## LuIrFeB2 (I-4m2, No. 119)
HSE06 results
volume: 12.9 Å³ per atom